formula; symmetry; case; method; result
RbCrVCl6; P312; -; GGA-PBEsol; lowest zone-center optical phonon frequency (negative if imaginary) 56.96 cm^-1
Y3RhSi3; P-1; -; HSE03; near-Fermi-level density of states (DOS, window half-width ≈ 0.4 eV) 0.491 states/eV per atom
RhAu8; I4/mmm; (001) surface, 8.1 Å film; MACE-MPA-0 (machine-learned potential); surface energy per unit area 1.01 J m⁻²
double perovskite strontium aluminum tantalate; Fm-3m; indium atom occupying a strontium lattice site (In_Sr), 12.5% In; r²SCAN; "unit-cell edge length a 7.782 Å; average bond length at the dopant site (12 nearest neighbors) 2.760 Å; change in cell volume per atom -0.184 %"
ScZrRuGa; P4mm; cadmium atom occupying a scandium lattice site (Cd_Sc), 1 in 8; GGA-PBEsol; near-Fermi-level density of states (DOS, window half-width ≈ 0.4 eV) 0.404 states/eV per atom
GaAl7P3As5; Pm; -; r²SCAN; "unit-cell edge length a 9.694 Å; unit-cell edge length b 3.961 Å; c 9.698 Å"
Ga3Al3As4Sb2; Pmm2; neutral aluminum self-interstitial (Al_i), 24-atom cell, from the pure elements; r²SCAN; formation energy E_f 3.01 eV
barytocalcite BaCaC2O6; -; (010) slab, 5.2 Å film; GGA-PBEsol; ionization potential 6.24 eV
MgNi4Zn; F-43m; indium atom occupying a zinc lattice site (In_Zn), 1 in 4; HSE; substitution energy E_sub -0.28 eV
Al5P4Sb; I-4; -; r2SCAN+rVV10; directionally averaged hole effective mass (harmonic mean) 0.351 m_0
Heusler ZrCu2In; -; (110) slab, 9.0 Å film; vdW-DF-cx; near-Fermi-level density of states (DOS, window half-width ≈ 0.2 eV) 0.502 states/eV per atom
K2MgZrSe4; P2/m; -; PET-MAD-S 1.6 (machine-learned potential); volume per atom 26.2 Å^3/atom
CoPd2Ni; R3m; -; EAM (force field); volume per atom 13.2 Å^3/atom
Rb2LiInF6; Fm-3m; -; HSE; "computed widest DOS gap near the Fermi level EF 7.848 eV; computed energy gap between occupied and unoccupied states 7.848 eV"
Na2Tl6TeBr7; Cm; middle pair; HSE; computed energy gap between occupied and unoccupied states 1.411 eV
MgCrF6; P312; -; HSE12s; "computed energy gap between occupied and unoccupied states 3.975 eV; maximum local spin moment 1.772 μB"